r2SCAN+rVV10 run on clean (0001) surface of ruthenium, tricarbonyl(trimethylenemethane)ruthenium adsorbed on a full inhibitor layer of methanethiol (bound by MeSH → CH3S* + ½ H2; 6.3 per nm²), 1.57 nm² supercell finished: minimum H(molecule)–S(inhibitor) distance = 2.71 Å, height of the precursor Ru atom above the topmost heavy atom of the undisturbed layer = 3.4 Å, q_Bader of the adsorbed molecule = -0.02 e